* Br5 Cl3 Ta1 Tl1 [P1]: r2SCAN+rVV10 energy above competing phases 30 meV/atom
* Mg5 N3 O3 Ta1 [Cm]: r2SCAN+rVV10 energy above competing phases 41 meV/atom